compound, system, method, "mean formation energy per adsorbate at 0.9 per nm², referenced to H2O(g), CH4(g) and H2(g) [eV]", "mean formation energy per adsorbate at 2.7 per nm², referenced to H2O(g), CH4(g) and H2(g) [eV]", "mean formation energy per adsorbate at 3.6 per nm², referenced to H2O(g), CH4(g) and H2(g) [eV]", "mean formation energy per adsorbate at 7.1 per nm², referenced to H2O(g), CH4(g) and H2(g) [eV]", "mean formation energy per adsorbate at 8.0 per nm², referenced to H2O(g), CH4(g) and H2(g) [eV]", "mean formation energy per adsorbate at 10.7 per nm², referenced to H2O(g), CH4(g) and H2(g) [eV]"
HCOO on Mo(110), supercell area of 1.12 nm², rev-vdW-DF2, -0.16, -0.19, -0.20, -0.13, 0.19, 0.92